Simulation summary

At the BEEF-vdW level, ordered Cd0.5Hg0.5Ru2P [Amm2] (1 + 1 superlattice) (remark: doubtful: it includes the strain energy of another functional's geometry) shows a heat of formation of -0.18 eV per atom.

At the SevenNet-l3i5 (machine-learned potential) level, Ni4CuAu [P-3m1] (2 + 2 superlattice) shows a heat of formation of 0.17 eV per atom.

According to HSE06+D3(BJ), ordered Ta0.5Nb0.5S2 [P-6m2] (3 + 3 superlattice) has a heat of formation of -1.28 eV per atom.

At the OFR2 level, MoWAg2CuAl3 [P4mm] (1 + 1 superlattice) (remark: doubtful: it includes the strain energy of another functional's geometry) shows a heat of formation of 0.17 eV per atom.

At the hybrid DFT (HSE06) level, Cu5Pt5InPb [Pmmm] (1 + 1 superlattice) (remark: doubtful: it includes the strain energy of another functional's geometry) shows a heat of formation of -0.28 eV per atom.

At the r2SCAN+D3(BJ) level, ordered AgAl0.5Ga0.5O2 [R-3m] (1 + 1 superlattice) shows a heat of formation of -1.82 eV per atom.

According to DFT (r2SCAN), Pb3NBi [P63/mmc] has a heat of formation of 0.22 eV per atom.

According to vdW-DF2, CuCo2Sn [P4/mmm] has a heat of formation of 0.26 eV per atom.

According to DFT (LDA), Mg2TiVIr2Zn2 [P-4m2] (1 + 1 superlattice) has a heat of formation of -0.35 eV per atom.

According to DFT (r2SCAN), TaAlSi [P21/m] (4 + 4 superlattice) has a heat of formation of -0.26 eV per atom.

According to TM, Pb3SnSeSTe2 [Cm] (1 + 1 superlattice) (remark: doubtful: it includes the strain energy of another functional's geometry) has a heat of formation of -0.43 eV per atom.

At the DFT-PBEsol level, Co2HfSiGe [P4/mmm] (2 + 2 superlattice) shows a heat of formation of -0.66 eV per atom.

According to r2SCAN+D3(BJ), TaPtSe4 [P-3m1] (2 + 2 superlattice) has a heat of formation of -0.65 eV per atom.

At the DFT-PBEsol level, Cr3Si-type Nb3Rh shows a heat of formation of -0.28 eV per atom.

At the DFT (r2SCAN) level, ordered La2Se1.5S1.5 [Pm] (1 + 1 superlattice) shows a heat of formation of -2.37 eV per atom.

At the DFT (r2SCAN) level, Zr6Ga2CN [Amm2] (2 + 2 superlattice) shows a heat of formation of -1.01 eV per atom.

According to SevenNet-0 (machine-learned potential), YLu [P-6m2] (1 + 1 superlattice) (remark: doubtful: it relaxed to a cell whose proportions differ from the given one's by over 8%) has a heat of formation of 0.00 eV per atom.

According to DFT (LDA), ordered Ti3Ta0.5Nb0.5 [Pmm2] (1 + 1 superlattice) (remark: doubtful: it includes the strain energy of another functional's geometry) has a heat of formation of 0.08 eV per atom.

According to DFT-PBEsol, K2Ga2O2TeS [Pmm2] (1 + 1 superlattice) has a heat of formation of -1.12 eV per atom.

At the DFT-PBEsol level, ordered Hg0.5Cd0.5Se [I-42d] shows a heat of formation of -0.37 eV per atom.

According to DFT-PBEsol, ThSi2-type YSi2 [I41/amd] has a heat of formation of -0.63 eV per atom.

At the MACE-MPA-0 (machine-learned potential) level, YbPd2Pt [P4/mmm] shows a heat of formation of -0.72 eV per atom.

At the hybrid DFT (HSE06) level, Ba2H2O2BrCl [P3m1] (1 + 1 superlattice) shows a heat of formation of -2.21 eV per atom.

At the DFT (r2SCAN) level, Au4Ni [I4/mmm] (remark: doubtful: it includes the strain energy of another functional's geometry) shows a heat of formation of 0.05 eV per atom.

At the SevenNet-0 (machine-learned potential) level, Ca2LuGeN [P4/mmm] shows a heat of formation of -0.94 eV per atom.

According to DFT-PBEsol, CuGeAsS [R3m] has a heat of formation of -0.22 eV per atom.

According to hybrid DFT (HSE06), CaYS2 [P4/mmm] has a heat of formation of -2.24 eV per atom.

At the RPA@r2SCAN level, TiV2Mo [Immm] shows a heat of formation of -0.02 eV per atom.

At the DFT-PBEsol level, ScCo2Al2 [I4/mmm] shows a heat of formation of -0.28 eV per atom.

According to hybrid DFT (HSE06), VWIr4 [P2/m] (1 + 1 superlattice) has a heat of formation of -0.35 eV per atom.

According to DFT-PBEsol, GdNiSn [P63/mmc] has a heat of formation of -0.65 eV per atom.

According to PET-OMat-S (machine-learned potential), Ti2Ni3CuGa2 [P3m1] has a heat of formation of -0.44 eV per atom.